When Zr₂NbSiC₄ (No. 156) is calculated with RPA@r2SCAN, the formation enthalpy is -0.05 eV/atom.

We ran PET-OMat-S (machine-learned potential) on Sc2GeSe4 (P1) (P1 order with 50% unlike pairs) and found that its formation enthalpy is -1.24 eV/atom.